Computed values

[DFT (r2SCAN)] monoclinic RuAsTe (#14): constant-volume specific heat capacity at 298 K = 0.229 kJ/(kg K)
[DFT (r2SCAN)] Y4Al2O9 (P21/c): constant-volume specific heat capacity at 298 K = 0.505 kJ/(kg K)
[r2SCAN+rVV10] BaSn2S3 (P21/m): constant-volume specific heat capacity at 298 K = 0.301 kJ/(kg K)
[DFT (r2SCAN)] Hg(OH)F (P212121): constant-volume specific heat capacity at 298 K = 0.289 kJ/(kg K)
[r2SCAN+rVV10] alpha-Rb2Te: constant-volume specific heat capacity at 298 K = 0.248 kJ/(kg K)
[r2SCAN+U] orthorhombic NiBaF5 (#19): constant-volume specific heat capacity at 298 K = 0.507 kJ/(kg K)
[r2SCAN+U+rVV10] hexagonal Fe2Fr3Cl9 (#194): constant-volume specific heat capacity at 298 K = 0.302 kJ/(kg K)
[DFT (r2SCAN)] monoclinic Na2Er2O7B2 (#14): constant-volume specific heat capacity at 298 K = 0.444 kJ/(kg K)